Calculated properties

When Pb substituting for Ta in Ta2Nb3Ru5 (P2/m) (1 in 6) is calculated with r2SCAN+SOC (remark: doubtful: it includes the strain energy of another functional's geometry), the ΔE_sub is 2.2 eV.